Simulation summary

Q: What does DFT (r2SCAN) give for a Zn atom (bonded to 5 O; 2.92 Å from the defect) at an O vacancy holding one H (charge +1; as H on metal; the missing O was bonded to 1 In, 1 Ga and 2 Zn; nearest metals Ga at 1.8 Å, Zn at 2.2 Å, In at 2.5 Å, Zn at 2.9 Å and Ga at 3.2 Å) in amorphous In-Ga-Zn oxide (In:Ga:Zn = 1:1:2) (remark: such values missed their lab check; a learned potential made the glass)?
A: The quadrupole coupling C_Q of ⁶⁷Zn is 16.0 MHz and the field-gradient asymmetry η is 0.82.

Task: estimate the DFT (r2SCAN) result for a Zn atom (bonded to 4 O; 3.73 Å from the defect) at interstitial H (charge -1; as H on metal; nearest metals Zn at 1.7 Å, Zn at 1.7 Å, Zn at 2.6 Å, Zn at 2.7 Å and Zn at 2.9 Å) in a-InZnO (In:Zn = 1:2) (remark: such values missed their lab check; a learned potential made the glass; usually not the lowest form at this charge; includes a lasting rearrangement of the glass).
Answer: quadrupole coupling C_Q of ⁶⁷Zn -13.3 MHz and field-gradient asymmetry η 0.86

Task: estimate the HSE06 on r2SCAN geometries result for a Zn atom (neighbours O at 1.98, 1.98 and 2.05 Å; H at 1.74 Å; nearest metal Zn at 2.89 Å; 1.74 Å from the defect) at an O vacancy holding one H (charge -1; as H on metal; the missing O was bonded to 1 In and 3 Zn; nearest metals Zn at 1.9 Å, Zn at 2.0 Å, Zn at 2.1 Å, In at 2.6 Å and Zn at 3.1 Å) in a-InZnO (In:Zn = 1:5) (remark: such values missed their lab check; a learned potential made the glass; metals trap two of the electrons, and in HSE06 such forms are almost never as stable as charge +1; the sign means little, as η is near 1).
Answer: quadrupole coupling C_Q of ⁶⁷Zn -11.7 MHz and field-gradient asymmetry η 0.93

Q: What does HSE06 on r2SCAN geometries give for a Zn atom (bonded to 4 O; 3.60 Å from the defect) at an O vacancy holding one H (charge -1; as H on metal; the missing O was bonded to 4 Zn; nearest metals Zn at 1.6 Å, Zn at 1.8 Å, Zn at 1.8 Å, Zn at 2.3 Å and Zn at 3.1 Å) in amorphous multicomponent oxide with In, Ga and Zn cations in a mole ratio of 1:3:6 (remark: such values missed their lab check; a learned potential made the glass; metals trap two of the electrons, and in HSE06 such forms are almost never as stable as charge +1; the sign means little, as η is near 1)?
A: The quadrupole coupling C_Q of ⁶⁷Zn is -28.3 MHz.